Simulation summary

r2SCAN run on orthorhombic Fe2Ni5Rh (Pbam, no. 55) finished: Fe–Ni nearest-neighbor distance = 2.47 Å, first-neighbor distance r(Ni–Ni) = 2.48 Å, Ni–Rh nearest-neighbor distance = 2.54 Å